1. monoclinic Ir1 Mg2 Zn2 (C2/c): WC electronic DOS in a window of about ±0.2 eV centered on the Fermi energy 0.374 states/eV per atom
2. orthorhombic Hf1 N1 Ti2 (100) surface (Cmmm), 9.1 Å thick: r²SCAN electronic DOS in a window of about ±0.2 eV centered on the Fermi energy 0.743 states/eV per atom